Calculated properties

| compound | space group | system | functional | remark | electron effective mass [m_e] |
|---|---|---|---|---|---|
| CdH2 | Pbcn | - | DFT-LDA | - | 0.23 |
| BaBiBS4 | C2/m | - | GGA-PBEsol | doubtful | 0.50 |
| CaZrN2 | I41/amd | - | HSE | - | 0.20 |
| C7H4NiO2S7 | C2/c | at 4 GPa | HSE06+D3(BJ) | - | 2.04 |
| C6H8Cl2N2Pd | P2/c | +2% biaxial strain in the (010) plane | r2SCAN+rVV10 | - | 1.73 |
| ZnSnCl6 | P312 | - | mTASK | - | 0.38 |
| PbTiGe2O7 | C2 | - | GGA-PBEsol | doubtful | 2.54 |
| CoRhH6 | R-3 | - | optPBE-vdW | doubtful | 1.16 |